First-principles data

According to transition-state theory on optB88-vdW//r²SCAN+rVV10, the reaction [C11H19O2]* + Hf(NMe2)4 → NMe2* + [C11H19O2]Hf(NMe2)3 (Hf(NMe2)4 = tetrakis(dimethylamido)hafnium) at a full inhibitor layer of 2,2,6,6-tetramethyl-3,5-heptanedione (enol) (bound by Hthd + NH2* → C11H19O2* + NH3; 1.7 per nm²) on non-crystalline Si3N4 with 4.3 surface NH2 and 4.3 surface NH per square nanometer (1.16 nm² cell, gas at 10 Pa) (remark: not checked against measurements; from a constrained structure, not a true saddle; its edge-sharing tetrahedra may be unusually reactive; one patch of a glass that a learned potential made; the slab has a lower form; with estimated vibrations) has a base-10 logarithm of the unimolecular rate constant from the adsorbed state in s⁻¹ at 250 °C of -59.8. At the transition-state theory on optB88-vdW//r²SCAN+rVV10 level, the reaction Ru(EtCp)2 → Ru(EtCp)* + EtCp* (Ru(EtCp)2 = bis(ethylcyclopentadienyl)ruthenium) at a full inhibitor layer of pyridine (bound by pyridine → C5H4N* + ½ H2; 4.7 per nm²) on bare (110) face of tungsten (1.48 nm² cell, gas at 10 Pa) (remark: not checked against measurements; from a constrained structure, not a true saddle; the inhibitors move aside, over an unknown barrier; with estimated vibrations) shows a base-10 logarithm of the unimolecular rate constant from the adsorbed state in s⁻¹ at 250 °C of -62.7. At the transition-state theory on optB88-vdW//r²SCAN+rVV10 level, the reaction Ru(chd)(CO)2* + H2 → Ru(chd)(CO)(H2)* + CO on methylated amorphous SiO2 (a model of SiOCH), with 2.8 Si-CH3 and 1.4 OH per nm², carrying the product of Ru(chd)(CO)3 → Ru(chd)(CO)2* + CO (1.45 nm² cell, gas at 10 Pa) (remark: not checked against measurements; an approximate top, which may be no true saddle; an unconfirmed saddle; one patch of a glass that a learned potential made; the slab may have a lower form; with estimated vibrations) shows a base-10 logarithm of the unimolecular rate constant from the adsorbed state in s⁻¹ at 250 °C of -4.7. At the transition-state theory on rev-vdW-DF2//r²SCAN+rVV10 level, the reaction Mo(NtBu)2(NMe2)2 → Mo(NtBu)2(NMe2)* + NMe2* (Mo(NtBu)2(NMe2)2 = bis(tert-butylimido)bis(dimethylamido)molybdenum) at a full inhibitor layer of aniline (bound by aniline → C6H6N* + ½ H2; 2.6 per nm²) on bare Mo(110) (1.54 nm² cell, gas at 10 Pa) (remark: not checked against measurements; from a constrained structure, not a true saddle; with estimated vibrations) shows a base-10 logarithm of the unimolecular rate constant from the adsorbed state in s⁻¹ at 250 °C of -23.5.